* Zr$_4$VWN$_6$ in No. 12: HSE06 hybrid DFT (remark: not the ground state; doubtful: the cell and its end members may not have kept one structure) alloy formation enthalpy from the Immm parent compounds Zr$_2$VN$_3$ and Zr$_2$WN$_3$ -30.69 meV atom⁻¹